Computed values

AgInOS in P3m1 by PW91 → D(E) averaged from about 0.2 eV below to about 0.2 eV above EF 0.422 states/eV per atom, Fermi-surface average of vF 2.784 10⁵ m/s